Calculated properties

SiO2(101) (α-cristobalite, 4.9 single silanols/nm²), band of the scissor of CH2 bonded to C and N (mixed with the antisymmetric deformation of CH3 bonded to C; 5 modes per cell) at the reacting site after the step O-H* + Hf(NEt2)4 → O-Hf(NEt2)3* + HNEt2, 1.6 nm² cell by rev-vdW-DF2 (remark: such values missed their lab check in r2SCAN+rVV10; the product may have lower forms) => intensity-weighted mean harmonic frequency 1445 1/cm